First-principles data

Crystal  Symmetry  Case  Method  Remark  Result
the reactant complex of the gas-phase protolysis CuCl + (CH3)2NNH2 → Cu(CH3N(CH3)NH) + HCl  -  singlet  PW6B95-D3(BJ)//ωB97X-D3(BJ)  not checked against measurements  enthalpy change from the free reactants at 298 K -159.5 kJ mol⁻¹
V_S near the a-HfO2/1L-MoS2 interface  -  1.5 Å from interface 2 on the monolayer MoS2 side, 3-fold Mo-coordinated site  HSE06+D3(BJ)  one site in one model; a broken-symmetry spin state; this method missed its lab check  (0/-1) charge transition level above the VBM of monolayer MoS2 1.45 eV; transition level below conduction band of monolayer MoS2 (0/-1) 0.67 eV; thermodynamic transition level ε(0/-1) relative to the valence band maximum of amorphous HfO2 2.36 eV; E_CBM(a-HfO2) − ε(0/-1) 3.19 eV; (-1/-2) charge transition level above the VBM of monolayer MoS2 1.99 eV; transition level below conduction band of monolayer MoS2 (-1/-2) 0.13 eV
the reaction HCOOH* → CHOH* + O* on Ru(0001) precovered with 9.8 CO per nm²  -  1.02 nm² cell  harmonic transition-state theory on r2SCAN+rVV10//rev-vdW-DF2  the same calculation in rev-vdW-DF2 missed its lab check on clean surfaces' barriers; any barrier to entering the layer is left out  log10 of the reactive sticking coefficient at 300 °C, neglecting site blocking by the layer -6.2
NbO  Pm-3m, No. 221  -  rev-vdW-DF2  has imaginary modes  highest phonon wavenumber, LO-TO splitting not included 601 cm-1; phonon zero-point energy 0.057 eV per atom; vibrational contribution to the molar entropy at 298 K, per mole of formula units 44.9 J/(mol K)
SiCl2F(ads) → SiCl2(ads) + F(ads) on Si-terminated PtSi(011) (axes b < a < c)  -  -  harmonic transition-state theory on rev-vdW-DF2  this method missed its lab check on barriers  log10(k_f/s⁻¹) at 200 °C 6.1; log10(k_f/s⁻¹) at 300 °C 7.3; log10(k_f/s⁻¹) at 400 °C 8.1; log10 k_b (s⁻¹ per site, unit coverages) at 300 °C 5.0
asymmetric coincidence-site-lattice GB in bcc Mo, Σ = 75, 52.2°, (3 -4 0)/(2 -11 10), with O interstitial  -  site no. 27 of 142 in order of increasing energy from a machine-learning potential, 0.67 solutes per nm²  r2SCAN  not checked against measurements; the solute changed the boundary's structure  solute segregation energy with respect to the most stable solute site in bulk Mo (negative for attraction) -2.54 eV
dissociative ionization of gaseous Sn(OAc)2 by electron impact to give Sn(OAc), rearranged OAc⁺ and 2 outgoing electrons  -  -  ωB97M-V//ωB97X-D3(BJ)  not checked against measurements  0 K thermochemical limit for the reaction 11.87 eV
a-InGaZnO4 cooled at a rate of 3 × 10¹² K/s  -  O atom (bonded to 1 In, 2 Ga and 1 Zn; 3.37 Å from the defect) at an O vacancy holding one H (charge -1; as H on metal; the missing O was bonded to 2 In and 1 Zn; nearest metals Zn at 1.4 Å, Ga at 1.5 Å, In at 2.4 Å, Zn at 2.9 Å and Zn at 3.5 Å)  HSE06 on r2SCAN geometries  such values missed their lab check; a learned potential made the glass; metals trap two of the electrons, and in HSE06 such forms are almost never as stable as charge +1  electric quadrupole coupling constant C_Q of the O-17 nucleus -2.28 MHz
O2 adsorbed on Ir(111) precovered with 1.9 (MeCp) per nm²  -  1.61 nm² cell  r2SCAN+rVV10//rev-vdW-DF2  the same calculation in rev-vdW-DF2 missed its lab check on clean surfaces; the clean surface's cell may differ in width  adsorption energy difference from the bare surface (positive if weaker) -0.16 eV
the gas-phase reaction WO2(OiPr)2 → WO2H(OiPr) + Me2CO  -  -  CCSD(T)//PBE0-D3(BJ)  not checked against measurements  single-step barrier height in enthalpy at 298 K 179.0 kJ mol⁻¹
Si(100)-(2×1), with one H on each dimer atom  -  reaction HfI4 → HfI3* + I* (opening one of the surface's Si-Si bonds), 1.18 nm² cell, gas at 10 Pa  transition-state theory on rev-vdW-DF2//r2SCAN+rVV10  this method missed its lab check on sticking probabilities; a lower path may exist; the product can fall back, so it assumes a further step that takes 1 s; with estimated vibrations  log10 of the site-normalized net reaction rate in s⁻¹ at 150 °C, with competing channels neglected -34.1; log10 of the site-normalized net reaction rate in s⁻¹ at 250 °C, with competing channels neglected -30.4; log10 of the site-normalized net reaction rate in s⁻¹ at 350 °C, with competing channels neglected -27.9; log10 of the site-normalized net reaction rate in s⁻¹ at 450 °C, with competing channels neglected -26.0
S substituting for Si at the Σ9 (221)[1-10] symmetric tilt grain boundary in fluorite CoSi2  -  with 0.79 solute atoms per square nanometre  PBEsol + Landauer transport  the same calculation in r2SCAN missed its lab check on pure metals' clean boundaries; may not be converged  excess specific resistance relative to the clean boundary -0.070 fΩ m²; RA product 1.82 fΩ m²; R̄ 59.9 %; G/A (Landauer) 0.3289 ×10¹⁵ S/m²
ionizing electron–HfF4(NH3) collision producing HfF4 + NH3⁺ + 2e in the gas phase  -  -  PBE0-D3(BJ)//ωB97X-D3(BJ)  not checked against measurements  0 K thermochemical limit for the reaction 11.00 eV
bare W(110)  -  reaction HfCp(NMe2)3 → C11H22HfN3* + H* (by C-H scission; HfCp(NMe2)3 = (cyclopentadienyl)tris(dimethylamido)hafnium) at a full inhibitor layer of aniline (bound by aniline → C6H6N* + ½ H2; 2.0 per nm²), 1.48 nm² cell, gas at 10 Pa  transition-state theory on r2SCAN+rVV10  not checked against measurements; with estimated vibrations  log10 of the backward rate constant (s⁻¹) at 250 °C 5.7; log10 of the reactive sticking coefficient at 250 °C -5.3
a-InGaZnO (In:Ga:Zn = 2:3:1)  -  Ga atom (neighbours O at 1.80, 1.85 and 1.86 Å; H at 1.63 Å; nearest metal Ga at 3.07 Å; 1.63 Å from the defect) at an O vacancy holding one H (charge 0; as H on metal; the missing O was bonded to 1 In and 2 Ga; nearest metals Ga at 1.9 Å, In at 1.9 Å, Ga at 2.1 Å, Ga at 3.1 Å and Ga at 3.6 Å)  HSE06 on r2SCAN geometries  a learned potential made the glass; this form is never the stable one in HSE06  s contribution to the local spin moment in the PAW sphere 0.036 electrons; spin-up minus spin-down p occupancy of the atom's PAW sphere 0.049 electrons; d contribution to the atomic spin moment inside the PAW sphere 0.009 electrons
Al3Ni  Pnma  Ni vacancy  RPBE + transition-state theory with r2SCAN vibrations  the same calculation in r2SCAN missed its lab check on diffusion in compounds  lg D of the migrating defect in the [010] direction (b axis), D in cm² s⁻¹, 300 °C -18.7
quartz (SiO2)  P3221, No. 154  C_Si–Cu_i center, charge +1, C2 symmetry, local vibrational mode: the 3rd highest of 4, in a phonon gap  r2SCAN  its lab check passed, but had no case like this; the structure may be metastable in r2SCAN  harmonic vibrational frequency 941 cm-1; vibrational frequency in the harmonic approximation with the defect's C labelled as ¹³C rather than ¹²C 931 cm-1
AlH2⁺ + SH⁻ channel in the electron-impact ion-pair dissociation of gas-phase AlH2(SH)  -  -  r2SCAN-D4//ωB97X-D3(BJ)  not checked against measurements  0 K thermochemical limit for the reaction 9.07 eV
clean Cu(111) surface  -  reaction HfCp(NMe2)3 → C11H22HfN3* + H* (by C-H scission; HfCp(NMe2)3 = (cyclopentadienyl)tris(dimethylamido)hafnium) at a full inhibitor layer of 3-hexyne (bound by hexyne → C6H9* + ½ H2; 2.7 per nm²), less one molecule per cell,, surface cell area 1.48 nm², p = 10 Pa  transition-state theory on optB88-vdW//r2SCAN+rVV10  not checked against measurements; an unconfirmed saddle; assumes that the H is carried off; the inhibitors move aside, over an unknown barrier; with estimated vibrations  log10 of the site-normalized net reaction rate in s⁻¹ at 150 °C, with competing channels neglected -1.7; log10 of the site-normalized net reaction rate in s⁻¹ at 250 °C, with competing channels neglected -1.8; log10 of the site-normalized net reaction rate in s⁻¹ at 350 °C, with competing channels neglected -1.9
an extra Al atom in amorphous HfSiO4  -  mean over cells' lowest sites  r2SCAN  not checked against measurements; a learned potential made the glass; a charge between them is left out, as it didn't stay on the guest  E(3+/+) - E_VBM 3.31 eV
gas-phase reaction AsMe3 + H2O → AsMe2(OH) + CH4  -  -  CCSD(T)//PBE0-D3(BJ)  not checked against measurements  reaction enthalpy at 298 K -21.4 kJ mol⁻¹
reaction Al(C2H5)(acac)* → Al(acac)* + C2H5* on Al/Ni-terminated NiAl(110)  -  acac: acetylacetonate  rev-vdW-DF2  this method puts whole depositions too far uphill  reaction energy at infinite separation of the adsorbed species 0.60 eV
gaseous CuF(vtms)  -  name: fluoro(vinyltrimethylsilane)copper  B2GP-PLYP-D3(BJ)//ωB97X-D3(BJ)  not checked against measurements; the double hybrid and the other functionals disagree  IE_v 9.97 eV; adiabatic ionisation energy to the rearranged cation 9.51 eV
gaseous AlOCl  -  name: chlorooxoaluminium  B2GP-PLYP-D3(BJ)//ωB97X-D3(BJ)  not checked against measurements  IE_v 10.28 eV; AIE 10.01 eV; EA_v 0.90 eV; adiabatic electron affinity 1.63 eV; vertical electron detachment energy of the anion 2.42 eV